Computed values

formula, system, method, remark, "segregation energy of barium relative to its mid-film position, negative means favorable [eV per Ba]"
free-standing (100) slab of polar orthorhombic (Pca21) ZrO2 with 6 cation layers, "polar axis c, 1×2 cell, bare, doped with 1 Ba for Zr and 1 O vacancy per 51 Å² cell, dopants in the outermost cation layer", one-shot HSE06 on r²SCAN+rVV10 orbitals and geometries, the same calculation in r2SCAN+rVV10 missed its lab check; the doped film is only metastable, -2.669
a free-standing (110) film of 6 cation layers cut from rutile (P42/mnm) TiO2, "2×1 cell, bare, doped with 1 Ba for Ti and 1 O vacancy per 38 Å² cell, dopants in the outermost cation layer", PBEsol on r²SCAN+rVV10 geometries, the same calculation in r2SCAN+rVV10 missed its lab check, -1.412